Simulation summary

Within DFT-r2SCAN, ZrTa2SnN (P4/nmm) is found to have a cell volume per atom of 16.7 Å³ per atom.